At the HSE06 on r2SCAN+rVV10 geometries level, the non-polar Pbcn phase of ZrO<sub>2</sub> with 6.25% of the cations replaced by Ba and 12.5% by Nb (stress-free, Zr<sub>26</sub>Nb<sub>4</sub>Ba<sub>2</sub>O<sub>64</sub> SQS supercell, one configuration) (remark: not checked against measurements) shows an energy difference from the polar Pca2_1 phase, E − E(Pca2_1) of -33.0 meV per formula unit. According to DFT (LDA), monoclinic (P21/c) Hf0.75Zr0.25O2 with Ge on 3.12% of the cation sites (stress-free, one quasi-random Hf23Zr8GeO64 cell) (remark: not checked against measurements) has an energy difference from the polar Pca2_1 phase, E − E(Pca2_1) of -45.2 meV per formula unit. At the r2SCAN+rVV10 level, lanthanum-substituted tetragonal HfO<sub>2</sub> (P42/nmc) with a cation doping level of 12.5%, a compensating vacancy concentration of 3.12% of O sites and sequential dopant filling of adjacent cation layers parallel to (010) of the ferroelectric phase (Hf<sub>28</sub>La<sub>4</sub>O<sub>62</sub> supercell, cell shape and volume relaxed to zero stress) (remark: this method missed its lab check; the tetragonal cell is distorted, and is tetragonal only on average) shows an energy difference from the polar Pca2_1 phase, E − E(Pca2_1) of -11.4 meV per formula unit. At the HSE06 on r2SCAN+rVV10 geometries level, the antipolar Pbca phase of HfO<sub>2</sub> with La and P substituted on 3.12% and 3.12% of the cation sites, respectively (stress-free, Hf<sub>30</sub>LaPO<sub>64</sub> SQS supercell, one configuration) (remark: not checked against measurements) shows an energy difference from the polar Pca2_1 phase, E − E(Pca2_1) of 8.2 meV per formula unit. According to DFT-r2SCAN, the antipolar Pbca polymorph of ZrO<sub>2</sub> containing 6.25% lanthanum in its cation sublattice and 3.12% hydrogen in its anion sublattice (stress-free, Zr<sub>30</sub>La<sub>2</sub>O<sub>62</sub>H<sub>2</sub> SQS supercell, one configuration) (remark: not checked against measurements) has an energy difference from the polar Pca2_1 phase, E − E(Pca2_1) of -3.6 meV per formula unit. According to DFT-r2SCAN, Tb-doped monoclinic HfO<sub>2</sub> (P21/c) with Tb on 12.5% of cation sites and charge-compensating vacancies on 3.12% of O sites (stress-free, Hf<sub>28</sub>Tb<sub>4</sub>O<sub>62</sub> SQS supercell, one configuration) (remark: not checked against measurements) has an energy difference from the polar Pca2_1 phase, E − E(Pca2_1) of -32.9 meV per formula unit. At the r2SCAN+rVV10 level, the antipolar Pbca phase of ZrO<sub>2</sub> with La and W substituted on 12.5% and 6.25% of the cation sites, respectively (stress-free, Zr<sub>26</sub>La<sub>4</sub>W<sub>2</sub>O<sub>64</sub> SQS supercell, one configuration) (remark: not checked against measurements) shows an energy difference from the polar Pca2_1 phase, E − E(Pca2_1) of 0.1 meV per formula unit. According to DFT (LDA), antipolar orthorhombic Pbca HfO<sub>2</sub> with a praseodymium cation fraction of 12.5% and a compensating oxygen-vacancy concentration of 3.12% of O sites (stress-free, Hf<sub>28</sub>Pr<sub>4</sub>O<sub>62</sub> SQS supercell, one configuration) (remark: not checked against measurements; the polar phase is strongly distorted) has an energy difference from the polar Pca2_1 phase, E − E(Pca2_1) of -0.5 meV per formula unit. According to DFT-PBEsol, Gd-doped Pbcn Hf<sub>0.75</sub>Zr<sub>0.25</sub>O<sub>2</sub> (6.25 cat.% Gd) with compensating O vacancies on 1.56% of O sites (stress-free, Hf<sub>23</sub>Zr<sub>7</sub>Gd<sub>2</sub>O<sub>63</sub> SQS supercell, one configuration) (remark: not checked against measurements) has an energy difference from the polar Pca2_1 phase, E − E(Pca2_1) of 102.4 meV per formula unit. At the DFT-r2SCAN level, the antipolar Pbca phase of HfO<sub>2</sub> with Sr and W substituted on 6.25% and 6.25% of the cation sites, respectively (stress-free, Hf<sub>28</sub>Sr<sub>2</sub>W<sub>2</sub>O<sub>64</sub> SQS supercell, one configuration) (remark: not checked against measurements) shows an energy difference from the polar Pca2_1 phase, E − E(Pca2_1) of -12.9 meV per formula unit. At the HSE06 on r2SCAN+rVV10 geometries level, La-doped monoclinic Hf<sub>0.25</sub>Zr<sub>0.75</sub>O<sub>2</sub> (P21/c) with La on 6.25% of cation sites and charge-compensating vacancies on 1.56% of O sites (stress-free, Zr<sub>23</sub>Hf<sub>7</sub>La<sub>2</sub>O<sub>63</sub> SQS supercell, one configuration) (remark: not checked against measurements) shows an energy difference from the polar Pca2_1 phase, E − E(Pca2_1) of -35.7 meV per formula unit. At the DFT-r2SCAN level, t-phase ZrO<sub>2</sub> (space group P42/nmc) with 3.12 cation% Sr and 6.25 cation% Ta (stress-free, Zr<sub>29</sub>Ta<sub>2</sub>SrO<sub>64</sub> SQS supercell, one configuration) (remark: the same calculation in r2SCAN+rVV10 missed its lab check) shows an energy difference from the polar Pca2_1 phase, E − E(Pca2_1) of 23.2 meV per formula unit. According to DFT-PBEsol, the non-polar Pbcn phase of HfO<sub>2</sub> with 3.12% of the cations replaced by Ba and 3.12% by W (stress-free, Hf<sub>30</sub>BaWO<sub>64</sub> SQS supercell, one configuration) (remark: not checked against measurements) has an energy difference from the polar Pca2_1 phase, E − E(Pca2_1) of 28.6 meV per formula unit. According to DFT (LDA), (Al, P) co-doped monoclinic Hf<sub>0.5</sub>Zr<sub>0.5</sub>O<sub>2</sub> (P21/c) with 3.12% Al and 3.12% P on the cation sites (stress-free, Hf<sub>15</sub>Zr<sub>15</sub>AlPO<sub>64</sub> SQS supercell, one configuration) (remark: not checked against measurements) has an energy difference from the polar Pca2_1 phase, E − E(Pca2_1) of -51.4 meV per formula unit. At the DFT (LDA) level, the antipolar Pbca phase of HfO<sub>2</sub> with Sc and W substituted on 12.5% and 6.25% of the cation sites, respectively (stress-free, Hf<sub>26</sub>Sc<sub>4</sub>W<sub>2</sub>O<sub>64</sub> SQS supercell, one configuration) (remark: not checked against measurements) shows an energy difference from the polar Pca2_1 phase, E − E(Pca2_1) of -13.9 meV per formula unit. At the HSE06 on r2SCAN+rVV10 geometries level, Ca-doped monoclinic Hf<sub>0.25</sub>Zr<sub>0.75</sub>O<sub>2</sub> (P21/c) with Ca on 3.12% of cation sites and charge-compensating vacancies on 1.56% of O sites (stress-free, Zr<sub>24</sub>Hf<sub>7</sub>CaO<sub>63</sub> SQS supercell, one configuration) (remark: not checked against measurements) shows an energy difference from the polar Pca2_1 phase, E − E(Pca2_1) of -59.3 meV per formula unit.